First-principles data

rhombohedral AlCrF6 (11-20) surface (R-3), film 12.4 angstroms in thickness by HSE06 -> electron affinity (EA) 5.68 eV
monoclinic CaI6Sr2 (C2/m), free-standing 2D crystal, 2 ML by HSE06+D3 -> electron affinity (EA) 2.41 eV
trigonal HfN2Zn (11-20) surface (P3m1), film 8.1 angstroms in thickness by PBEsol -> electron affinity (EA) 2.36 eV
tetragonal MoO6TaV (100) surface (P-421m), film 9.5 angstroms in thickness by HSE12 (remark: doubtful) -> electron affinity (EA) 5.01 eV
tetragonal AlLiTe2 (110) surface (I-42d), film 20.2 angstroms in thickness by LAK -> electron affinity (EA) 3.29 eV
monoclinic Bi2I2STe (Pm), free-standing 2D crystal, 2 ML by r²SCAN+D3(BJ) (remark: doubtful) -> electron affinity (EA) 4.99 eV
rhombohedral AuClRb2 (10-10) surface (R-3m), film 8.1 angstroms in thickness by r2SCAN -> electron affinity (EA) 1.99 eV
orthorhombic AlN2Y (100) surface (Pna21), film 11.9 angstroms in thickness by mBEEF -> electron affinity (EA) 1.75 eV
Ca2I6Mn, neutral manganese-on-calcium antisite (Mn_Ca) in a sheet, 36-site supercell by PBEsol -> electron affinity (EA) 4.11 eV
monoclinic Pb4Se3Te (100) surface (P21/m), film 10.1 angstroms in thickness by SCAN (remark: doubtful: the cells may differ in a second way, such as a distortion that only some of them made, so their differences needn't come from the stated change) -> electron affinity (EA) 3.51 eV
RhSbSe4, phosphorus replacing selenium (P_Se) (next to 1 Rh and 2 Sb) in a sheet, sublattice concentration 1/24 by WC -> electron affinity (EA) 5.36 eV
monoclinic CaP4 (010) surface (P21/c), film 5.2 angstroms in thickness by HSE06 -> electron affinity (EA) 4.39 eV
cubic AsRhS (001) surface (P213), film 14.4 angstroms in thickness by HSE06 -> electron affinity (EA) 4.52 eV
orthorhombic AuLaS2 (001) surface (Pmma), film 11.5 angstroms in thickness by r²SCAN+rVV10+SOC -> electron affinity (EA) 3.56 eV
tetragonal GeHfSe (100) surface (P4/nmm), film 7.4 angstroms in thickness by r²SCAN+D3(BJ)-ATM -> electron affinity (EA) 4.50 eV
Zr2N2O (C2/m), (010) surface, 6.4 Å film by PBEsol -> electron affinity (EA) 3.25 eV
monoclinic HfS4Se2Sn2 (C2/m), free-standing 2D crystal, 3 ML by r²SCAN+D3(BJ) -> electron affinity (EA) 5.54 eV
hexagonal Br3Np (0001) surface (P63/m), film 4.4 angstroms in thickness by HSE06 -> electron affinity (EA) 3.02 eV
orthorhombic Se3Sn2Sr (010) surface (Pmc21), film 11.0 angstroms in thickness by MS1 -> electron affinity (EA) 3.63 eV
orthorhombic Fr2Se3 (110) surface (Cmc21), film 19.5 angstroms in thickness by r²SCAN+D3(BJ) -> electron affinity (EA) 2.59 eV
monoclinic AsMgPSi (010) surface (Cc), film 16.5 angstroms in thickness by PBEsol -> electron affinity (EA) 4.33 eV
monoclinic CdHgMgTe3 (010) surface (Cm), film 4.6 angstroms in thickness by r2SCAN -> electron affinity (EA) 3.35 eV
Al2BP3, (100)-oriented slab, around 7 Å in thickness, indices relative to the ordered structure's axes by HISS -> electron affinity (EA) 4.47 eV
tetragonal AgAsLi2S4 (100) surface (I-42m), film 13.9 angstroms in thickness by sX-LDA -> electron affinity (EA) 4.68 eV
chalcopyrite BCuSe2 (110) surface, film 5.6 angstroms in thickness by r²SCAN+D3(BJ)-ATM -> electron affinity (EA) 4.51 eV
In3Al2Sb5 (I-4m2), (100) surface, 6.8 Å film by r2SCAN -> electron affinity (EA) 4.57 eV
rhombohedral Cd4Se3Te (11-20) surface (R3m), film 6.6 angstroms in thickness by HISS -> electron affinity (EA) 3.74 eV
CdZn4O5 (I-4), (100) surface, 14.7 Å film by r²SCAN+D4 -> electron affinity (EA) 5.04 eV
rhombohedral Cd3Mg2SeTe4 (11-20) surface (R3m), film 9.0 angstroms in thickness by LDA -> electron affinity (EA) 4.04 eV
Cs2TlMnCl6, (110) film, about 8 Å thick (on the ordered crystal's own axes) by HSEsol (remark: doubtful: this k-mesh is coarse for a metal) -> electron affinity (EA) 5.31 eV
orthorhombic CsPSSe2 (110) surface (Immm), film 11.4 angstroms in thickness by PBEsol -> electron affinity (EA) 3.48 eV
rhombohedral Br2CsI (10-10) surface (R-3m), film 3.7 angstroms in thickness by HSE06 (remark: doubtful: a label or description may not fit the structure that was computed) -> electron affinity (EA) 3.48 eV